Computed values

tetragonal ZnHf4Si (I422, no. 97), uniaxial strain ∥ [110]: +1%; PET-OMAD-S (machine-learned potential); energy difference ΔE with respect to the unstrained lattice: 0.830 meV atom⁻¹; uniaxial stress (tension positive): 1.399 GPa
orthorhombic Ga2SiO5 (Pnnm, no. 58), +0.5% (010) biaxial strain; GGA-PBE; energy difference ΔE with respect to the unstrained lattice: 0.399 meV atom⁻¹; average in-plane stress (tensile positive): 1.144 GPa
MoS2 (molybdenum disulphide), two-dimensional (2D) nanosheet, both in-plane lattice constants changed by -0.8%; GGA-PBEsol; energy difference ΔE with respect to the unstrained lattice: 2.223 meV atom⁻¹; mean normal membrane stress (tension positive): -1.444 N/m
hexagonal ZrN (zirconium mononitride) (P63/mmc, no. 194), -1.5% (11-20) biaxial strain; PET-MAD-S 1.6 (machine-learned potential); energy difference ΔE with respect to the unstrained lattice: 9.559 meV atom⁻¹; average in-plane stress (tensile positive): -8.713 GPa
rock-salt PbSe (Fm-3m), +0.8% uniaxial strain along [110]; LDA; energy difference ΔE with respect to the unstrained lattice: 0.152 meV atom⁻¹; uniaxial stress (tension positive): 0.344 GPa
CuAu-ordered GaInSb2, uniaxial strain ∥ [110]: -2%; SCAN; energy difference ΔE with respect to the unstrained lattice: 1.898 meV atom⁻¹; uniaxial stress (tension positive): -0.984 GPa
rutile VO2 (P42/mnm), -2% uniaxial strain along [001]; LDA (remark: doubtful); energy difference ΔE with respect to the unstrained lattice: 3.675 meV atom⁻¹; uniaxial stress (tension positive): -2.798 GPa
rhombohedral Ni3CoSi8 (R-3m, no. 166), uniaxial strain ∥ [100]: -2%; GFN1-xTB (tight binding); energy difference ΔE with respect to the unstrained lattice: 1.251 meV atom⁻¹; uniaxial stress (tension positive): -1.477 GPa